Simulation summary

* GeSi11 [C222], neutral Li interstitial, 24-atom cell, Ge-rich: DFT-PBEsol formation energy E_f 0.11 eV
* MnB2GeO6 [R-3], Sn substituting for B, 1 in 8: DFT-r2SCAN (remark: doubtful: the moment doesn't fit the electron count, so bands are partly filled on this k-mesh) net spin magnetization integrated over the cell 20.11 μB, maximum site-projected spin moment 4.396 μB
* γ-Ni2SiO4, Na substitutional on Ni, 1 in 16: DFT-HSE06 (remark: doubtful: it includes the strain energy of another functional's geometry) energy of substitution 2.14 eV
* RbScGeBr6 [P312], (11-20) surface, 14.0 Å film: DFT-r2SCAN EA 3.65 eV
* CaPd2GeSi(100) surface [#107], 6.3 Å film: DFT-r2SCAN mean nearest-neighbour distance 2.529 Å, z_max − z_min of the slab's atomic positions 4.579 Å, shortest interatomic distance 2.336 Å
* Ca3Mg4 [I4/mmm]: vdW-DF-cx calculated VBM–CBM gap 0.00 eV
* BaNi2P3 [#14]: WC DOS within ~0.4 eV of EF 0.321 states/eV per atom
* Na2ScSbSe4 [P2/m]: DFT-HSE06 calculated largest eigenvalue gap in the neighborhood of the Fermi level 1.764 eV, calculated occupied-unoccupied gap 1.764 eV